Simulation summary

formula; case; functional; electron affinity (EA) [eV]
Ba2OHI; (100) film, about 12 Å thick (on the ordered crystal's own axes), with Ca for the outermost Ba; r²SCAN; 1.63